solid Hf(C7H7)(C5H5) (C7H7 has SMILES C1=CC=C[CH-]C=C1), molecular crystal, space group Pnma, 4 formula units per primitive cell, hypothetical packing copied from the Zr analogue by r2SCAN+rVV10//rev-vdW-DF2 (remark: the same calculation in rev-vdW-DF2 missed its lab check on differences between like compounds; melting and decomposition are ignored; a very soft mode may overstate the entropy and pressure) → log10(p_vap/Pa) at 25 °C -3.9, log10(p_vap/Pa) at 100 °C -0.1, log10(p_vap/Pa) at 150 °C 1.6, log10(p_vap/Pa) at 200 °C 3.0, solid–vapour equilibrium temperature at 1 Torr 439 K
solid Sn(C6H11S)4 (C6H11S has SMILES [S-]C1CCCCC1), molecular solid crystallizing in P42/n, primitive cell containing 2 formula units by r2SCAN-D4//rev-vdW-DF2 (remark: the same calculation in rev-vdW-DF2 missed its lab check on differences between like compounds; melting and decomposition are ignored; this method overstates metal-organics' vapor pressures, on average over tenfold; a very soft mode may overstate the entropy and pressure) → log10(p_vap/Pa) at 25 °C -5.5, log10(p_vap/Pa) at 175 °C 3.6, log10(p_vap/Pa) at 225 °C 5.3, log10(p_vap/Pa) at 275 °C 6.8, solid–vapour equilibrium temperature at 1 Torr 415 K
solid Al(C2H7N)H3 (C2H7N has SMILES CNC), molecular crystal, space group P21/c, 4 formula units per primitive cell by PBE0-D4//rev-vdW-DF2 (remark: the same calculation in rev-vdW-DF2 missed its lab check on differences between like compounds; melting and decomposition are ignored; this method overstates metal-organics' vapor pressures, on average over tenfold) → log10(p_vap/Pa) at 25 °C -0.1, log10(p_vap/Pa) at 75 °C 2.0, log10(p_vap/Pa) at 125 °C 3.6, solid–vapour equilibrium temperature at 1 Torr 352 K
solid Sn(tBu)Cl3, molecular solid crystallizing in P21/m, primitive cell containing 2 formula units by rev-vdW-DF2 (remark: this method missed its lab check on differences between like compounds; melting and decomposition are ignored; this method overstates metal-organics' vapor pressures, on average over tenfold; this functional's sublimation energies depend on the pseudopotentials) → log10(p_vap/Pa) at 25 °C 0.4, log10(p_vap/Pa) at 75 °C 2.5, log10(p_vap/Pa) at 125 °C 4.1, solid–vapour equilibrium temperature at 1 Torr 337 K
solid Al2(dmae)2Cl4, molecular solid in P21/c, primitive cell of 2 formula units, assumed to pack like the corresponding gallium compound by r2SCAN+rVV10//rev-vdW-DF2 (remark: the same calculation in rev-vdW-DF2 missed its lab check on differences between like compounds; melting and decomposition are ignored) → log10(p_vap/Pa) at 25 °C -9.8, log10(p_vap/Pa) at 225 °C 0.5, log10(p_vap/Pa) at 275 °C 1.9, log10(p_vap/Pa) at 325 °C 3.0, solid–vapour equilibrium temperature at 1 Torr 559 K
solid CCl3F3Si (SMILES FC(F)(F)[Si](Cl)(Cl)Cl), molecular solid crystallizing in C2/m, primitive cell containing 2 formula units by rev-vdW-DF2 (remark: this method missed its lab check on differences between like compounds; melting and decomposition are ignored; this functional's sublimation energies depend on the pseudopotentials) → log10(p_vap/Pa) at -125 °C -2.3, log10(p_vap/Pa) at -75 °C 1.9, log10(p_vap/Pa) at -25 °C 4.3, log10(p_vap/Pa) at 25 °C 5.9, solid–vapour equilibrium temperature at 1 Torr 202 K
solid Ga(C9H11F6N2O)(Me)2 (C9H11F6N2O has SMILES CN(C)CCN=C(C=C([O-])C(F)(F)F)C(F)(F)F), hypothetical molecular crystal built by substitution in the In analogue's structure, P21/c, 4 f.u. in the primitive cell, crystallographic disorder replaced by an ordered arrangement by PBE0-D4//rev-vdW-DF2 (remark: the same calculation in rev-vdW-DF2 missed its lab check on differences between like compounds; melting and decomposition are ignored; this method overstates metal-organics' vapor pressures, on average over tenfold) → log10(p_vap/Pa) at 25 °C 1.9, log10(p_vap/Pa) at 75 °C 4.0, log10(p_vap/Pa) at 125 °C 5.6, solid–vapour equilibrium temperature at 1 Torr 303 K
V(C5H5)2(cr), molecular solid crystallizing in P21/c, primitive cell containing 2 formula units by rev-vdW-DF2 (remark: this method missed its lab check on differences between like compounds; melting and decomposition are ignored; this method overstates metal-organics' vapor pressures, on average over tenfold; a very soft mode may overstate the entropy and pressure; this functional's sublimation energies depend on the pseudopotentials) → log10(p_vap/Pa) at 0 °C -0.5, log10(p_vap/Pa) at 25 °C 0.7, log10(p_vap/Pa) at 50 °C 1.8, log10(p_vap/Pa) at 100 °C 3.4, solid–vapour equilibrium temperature at 1 Torr 333 K
solid Zr2(thd)2(OiPr)6, molecular crystal, space group P-1, 1 formula unit per primitive cell, an ordered model of a disordered crystal by rev-vdW-DF2 (remark: this method missed its lab check on differences between like compounds; melting and decomposition are ignored; this method overstates metal-organics' vapor pressures, on average over tenfold; a very soft mode may overstate the entropy and pressure; this functional's sublimation energies depend on the pseudopotentials) → log10(p_vap/Pa) at 25 °C -10.7, log10(p_vap/Pa) at 150 °C -0.8, log10(p_vap/Pa) at 200 °C 1.7, log10(p_vap/Pa) at 250 °C 3.7, solid–vapour equilibrium temperature at 1 Torr 483 K
solid C3H6Cl6Si3 (SMILES Cl[Si]1(Cl)C[Si](Cl)(Cl)C[Si](Cl)(Cl)C1), molecular solid crystallizing in P-1, primitive cell containing 2 formula units by r2SCAN-D4//rev-vdW-DF2 (remark: the same calculation in rev-vdW-DF2 missed its lab check on differences between like compounds; melting and decomposition are ignored) → log10(p_vap/Pa) at 25 °C 0.7, log10(p_vap/Pa) at 75 °C 2.9, log10(p_vap/Pa) at 125 °C 4.4, log10(p_vap/Pa) at 175 °C 5.7, solid–vapour equilibrium temperature at 1 Torr 329 K
solid In(acac)(Me)2, molecular solid crystallizing in P-1, primitive cell containing 2 formula units by r2SCAN-D4//rev-vdW-DF2 (remark: the same calculation in rev-vdW-DF2 missed its lab check on differences between like compounds; melting and decomposition are ignored; this method overstates metal-organics' vapor pressures, on average over tenfold) → log10(p_vap/Pa) at 0 °C -0.8, log10(p_vap/Pa) at 25 °C 0.7, log10(p_vap/Pa) at 50 °C 1.9, log10(p_vap/Pa) at 100 °C 3.8, solid–vapour equilibrium temperature at 1 Torr 328 K
solid C12H28O4Si (SMILES CC(C)O[Si](OC(C)C)(OC(C)C)OC(C)C), molecular solid crystallizing in I41/a, primitive cell containing 2 formula units by PBE0-D4//rev-vdW-DF2 (remark: the same calculation in rev-vdW-DF2 missed its lab check on differences between like compounds; melting and decomposition are ignored) → log10(p_vap/Pa) at 0 °C 2.5, log10(p_vap/Pa) at 25 °C 3.8, log10(p_vap/Pa) at 50 °C 5.0, log10(p_vap/Pa) at 100 °C 6.9, solid–vapour equilibrium temperature at 1 Torr 268 K
solid Ag(C10H10F7O2)(PEt3) (C10H10F7O2 has SMILES CC(C)(C)C(=O)C=C([O-])C(F)(F)C(F)(F)C(F)(F)F), molecular crystal, space group Pbcn, 8 formula units per primitive cell by r2SCAN-D4//rev-vdW-DF2 (remark: the same calculation in rev-vdW-DF2 missed its lab check on differences between like compounds; melting and decomposition are ignored; this method overstates metal-organics' vapor pressures, on average over tenfold; a very soft mode may overstate the entropy and pressure) → log10(p_vap/Pa) at 25 °C -3.8, log10(p_vap/Pa) at 100 °C 0.8, log10(p_vap/Pa) at 150 °C 3.0, log10(p_vap/Pa) at 200 °C 4.6, solid–vapour equilibrium temperature at 1 Torr 402 K
solid Ni(C4H7N2O2)2 (C4H7N2O2 has SMILES CC(=N[O-])C(C)=NO), molecular crystal, space group C2/c by r2SCAN-D4//rev-vdW-DF2 (remark: the same calculation in rev-vdW-DF2 missed its lab check on differences between like compounds; melting and decomposition are ignored; this method overstates metal-organics' vapor pressures, on average over tenfold; the crystal has an imaginary mode) → log10(p_vap/Pa) at 25 °C -8.9, log10(p_vap/Pa) at 200 °C 0.4, log10(p_vap/Pa) at 250 °C 1.9, log10(p_vap/Pa) at 300 °C 3.1, solid–vapour equilibrium temperature at 1 Torr 532 K
solid V(acac)2O, molecular crystal, space group P-1, 2 formula units per primitive cell by r2SCAN-D4//rev-vdW-DF2 (remark: the same calculation in rev-vdW-DF2 missed its lab check on differences between like compounds; melting and decomposition are ignored; this method overstates metal-organics' vapor pressures, on average over tenfold) → log10(p_vap/Pa) at 25 °C -5.3, log10(p_vap/Pa) at 125 °C 0.6, log10(p_vap/Pa) at 175 °C 2.5, log10(p_vap/Pa) at 225 °C 4.0, solid–vapour equilibrium temperature at 1 Torr 438 K
solid Al2(NHtBu)2Cl4, molecular solid in P21/c, primitive cell of 2 formula units, assumed to pack like the corresponding gallium compound by PBE0-D4//rev-vdW-DF2 (remark: the same calculation in rev-vdW-DF2 missed its lab check on differences between like compounds; melting and decomposition are ignored; this method overstates metal-organics' vapor pressures, on average over tenfold; a very soft mode may overstate the entropy and pressure) → log10(p_vap/Pa) at 25 °C -1.1, log10(p_vap/Pa) at 100 °C 2.5, log10(p_vap/Pa) at 150 °C 4.1, log10(p_vap/Pa) at 200 °C 5.4, solid–vapour equilibrium temperature at 1 Torr 365 K
solid C8H18Ge2 (SMILES [CH3][Ge]([CH3])([CH3])[C]#[C][Ge]([CH3])([CH3])[CH3]), molecular crystal, space group P21/c, 2 formula units per primitive cell, hypothetical packing copied from the Si analogue by PBE0-D4//rev-vdW-DF2 (remark: the same calculation in rev-vdW-DF2 missed its lab check on differences between like compounds; melting and decomposition are ignored; a very soft mode may overstate the entropy and pressure) → log10(p_vap/Pa) at -50 °C -1.1, log10(p_vap/Pa) at 0 °C 2.1, log10(p_vap/Pa) at 25 °C 3.3, log10(p_vap/Pa) at 50 °C 4.3, solid–vapour equilibrium temperature at 1 Torr 273 K
solid Zn2(C5Me5)2, molecular solid crystallizing in P-1, primitive cell containing 2 formula units by r2SCAN+rVV10//rev-vdW-DF2 (remark: the same calculation in rev-vdW-DF2 missed its lab check on differences between like compounds; melting and decomposition are ignored; a very soft mode may overstate the entropy and pressure) → log10(p_vap/Pa) at 25 °C -5.8, log10(p_vap/Pa) at 100 °C -1.0, log10(p_vap/Pa) at 150 °C 1.3, log10(p_vap/Pa) at 200 °C 3.0, solid–vapour equilibrium temperature at 1 Torr 446 K
Ti(NO3)4(cr), molecular solid crystallizing in P21/c, primitive cell containing 4 formula units by r2SCAN+rVV10//rev-vdW-DF2 (remark: the same calculation in rev-vdW-DF2 missed its lab check on differences between like compounds; melting and decomposition are ignored) → log10(p_vap/Pa) at -50 °C -5.1, log10(p_vap/Pa) at 0 °C -1.3, log10(p_vap/Pa) at 25 °C 0.1, log10(p_vap/Pa) at 50 °C 1.3, solid–vapour equilibrium temperature at 1 Torr 343 K
Mo4F20(cr), molecular solid, space group: C2/m, formula units per primitive cell: 1 by r2SCAN-D4//rev-vdW-DF2 (remark: the same calculation in rev-vdW-DF2 missed its lab check on differences between like compounds; melting and decomposition are ignored; the crystal's vibrations may need more k-points; a very soft mode may overstate the entropy and pressure) → log10(p_vap/Pa) at -75 °C -9.1, log10(p_vap/Pa) at -25 °C -3.3, log10(p_vap/Pa) at 25 °C 0.5, solid–vapour equilibrium temperature at 1 Torr 326 K
solid Zn2(C7H16NO)2(Et)2 (C7H16NO has SMILES CN(C)CCC(C)(C)[O-]), molecular solid crystallizing in P21/c, primitive cell containing 2 formula units by rev-vdW-DF2 (remark: this method missed its lab check on differences between like compounds; melting and decomposition are ignored; this method overstates metal-organics' vapor pressures, on average over tenfold; this functional's sublimation energies depend on the pseudopotentials) → log10(p_vap/Pa) at 25 °C -3.9, log10(p_vap/Pa) at 100 °C 0.5, log10(p_vap/Pa) at 150 °C 2.5, log10(p_vap/Pa) at 200 °C 4.2, solid–vapour equilibrium temperature at 1 Torr 412 K
solid Sb4O6 (SMILES [O]1[Sb]2[O][Sb]3[O][Sb]1[O][Sb]([O]2)[O]3), molecular crystal, space group Fd-3m, 2 formula units per primitive cell by r2SCAN+rVV10//rev-vdW-DF2 (remark: the same calculation in rev-vdW-DF2 missed its lab check on differences between like compounds; melting and decomposition are ignored) → log10(p_vap/Pa) at 25 °C -24.2, log10(p_vap/Pa) at 550 °C 0.7, log10(p_vap/Pa) at 600 °C 1.5, log10(p_vap/Pa) at 650 °C 2.2, solid–vapour equilibrium temperature at 1 Torr 920 K
solid C8H20Sb2 (SMILES C[CH2][Sb]([CH2]C)[Sb]([CH2]C)[CH2]C), molecular solid crystallizing in P-1, primitive cell containing 2 formula units by PBE0-D4//rev-vdW-DF2 (remark: the same calculation in rev-vdW-DF2 missed its lab check on differences between like compounds; melting and decomposition are ignored; the crystal's bond lengths may be wrong, to judge by measurements) → log10(p_vap/Pa) at 25 °C -0.1, log10(p_vap/Pa) at 50 °C 1.3, log10(p_vap/Pa) at 100 °C 3.4, log10(p_vap/Pa) at 150 °C 5.0, solid–vapour equilibrium temperature at 1 Torr 342 K
solid Hf(C11H19O2)4 (C11H19O2 has SMILES CC(C)C(=O)C=C([O-])CC(C)(C)C), molecular solid crystallizing in C2/c, primitive cell containing 2 formula units by r2SCAN-D4//rev-vdW-DF2 (remark: the same calculation in rev-vdW-DF2 missed its lab check on differences between like compounds; melting and decomposition are ignored; this method overstates metal-organics' vapor pressures, on average over tenfold; a very soft mode may overstate the entropy and pressure) → log10(p_vap/Pa) at 25 °C -7.1, log10(p_vap/Pa) at 200 °C 3.6, log10(p_vap/Pa) at 250 °C 5.4, log10(p_vap/Pa) at 300 °C 6.8, solid–vapour equilibrium temperature at 1 Torr 437 K
SnBr4(cr), molecular solid crystallizing in P21/c, primitive cell containing 4 formula units by rev-vdW-DF2 (remark: this method missed its lab check on differences between like compounds; melting and decomposition are ignored; this functional's sublimation energies depend on the pseudopotentials) → log10(p_vap/Pa) at -25 °C 0.3, log10(p_vap/Pa) at 25 °C 2.5, log10(p_vap/Pa) at 75 °C 4.0, solid–vapour equilibrium temperature at 1 Torr 289 K
solid In(CH2SiMe3)3 (CH2SiMe3 has SMILES C[Si](C)(C)[CH2-]), molecular crystal, space group P-1, 2 formula units per primitive cell by PBE0-D4//rev-vdW-DF2 (remark: the same calculation in rev-vdW-DF2 missed its lab check on differences between like compounds; melting and decomposition are ignored; this method overstates metal-organics' vapor pressures, on average over tenfold) → log10(p_vap/Pa) at 25 °C 0.3, log10(p_vap/Pa) at 50 °C 1.7, log10(p_vap/Pa) at 100 °C 4.0, log10(p_vap/Pa) at 150 °C 5.7, solid–vapour equilibrium temperature at 1 Torr 331 K
solid Zn(tmeda)Cl2, molecular crystal, space group P21/c, 4 formula units per primitive cell by rev-vdW-DF2 (remark: this method missed its lab check on differences between like compounds; melting and decomposition are ignored; this method overstates metal-organics' vapor pressures, on average over tenfold; this functional's sublimation energies depend on the pseudopotentials) → log10(p_vap/Pa) at 25 °C -5.6, log10(p_vap/Pa) at 150 °C 0.6, log10(p_vap/Pa) at 200 °C 2.2, log10(p_vap/Pa) at 250 °C 3.4, solid–vapour equilibrium temperature at 1 Torr 472 K
solid Al2(C2H7N2)2(Me)4 (C2H7N2 has SMILES CN(C)[NH-]), molecular crystal, space group P-1, 1 formula unit per primitive cell, hypothetical packing copied from the Ga analogue by PBE0-D4//rev-vdW-DF2 (remark: the same calculation in rev-vdW-DF2 missed its lab check on differences between like compounds; melting and decomposition are ignored; this method overstates metal-organics' vapor pressures, on average over tenfold; a very soft mode may overstate the entropy and pressure) → log10(p_vap/Pa) at 25 °C 2.4, log10(p_vap/Pa) at 75 °C 4.5, log10(p_vap/Pa) at 125 °C 6.1, solid–vapour equilibrium temperature at 1 Torr 293 K
SiBr4(cr), molecular crystal, space group Pa-3, 8 formula units per primitive cell by r2SCAN+rVV10//rev-vdW-DF2 (remark: the same calculation in rev-vdW-DF2 missed its lab check on differences between like compounds; melting and decomposition are ignored) → log10(p_vap/Pa) at -50 °C 0.5, log10(p_vap/Pa) at 0 °C 2.9, log10(p_vap/Pa) at 25 °C 3.8, log10(p_vap/Pa) at 50 °C 4.5, solid–vapour equilibrium temperature at 1 Torr 254 K
Si2I6(cr), crystal of discrete molecules packed in Pnma, primitive cell of 4 f.u. by PBE0-D4//rev-vdW-DF2 (remark: the same calculation in rev-vdW-DF2 missed its lab check on differences between like compounds; melting and decomposition are ignored) → log10(p_vap/Pa) at 25 °C -7.5, log10(p_vap/Pa) at 150 °C -0.9, log10(p_vap/Pa) at 200 °C 0.8, log10(p_vap/Pa) at 250 °C 2.1, solid–vapour equilibrium temperature at 1 Torr 524 K
Mo2(O2CCF3)4(cr), molecular solid, space group: P-1, formula units per primitive cell: 1 by r2SCAN-D4//rev-vdW-DF2 (remark: the same calculation in rev-vdW-DF2 missed its lab check on differences between like compounds; melting and decomposition are ignored; this method overstates metal-organics' vapor pressures, on average over tenfold; a very soft mode may overstate the entropy and pressure) → log10(p_vap/Pa) at 25 °C -4.5, log10(p_vap/Pa) at 50 °C -2.7, log10(p_vap/Pa) at 100 °C 0.2, log10(p_vap/Pa) at 150 °C 2.4, solid–vapour equilibrium temperature at 1 Torr 415 K
solid Co2(CO)8, molecular crystal, space group P21/m, 4 formula units per primitive cell by PBE0-D4//rev-vdW-DF2 (remark: the same calculation in rev-vdW-DF2 missed its lab check on differences between like compounds; melting and decomposition are ignored; this method overstates metal-organics' vapor pressures, on average over tenfold) → log10(p_vap/Pa) at -50 °C -2.3, log10(p_vap/Pa) at 0 °C 1.3, log10(p_vap/Pa) at 25 °C 2.6, log10(p_vap/Pa) at 50 °C 3.8, solid–vapour equilibrium temperature at 1 Torr 288 K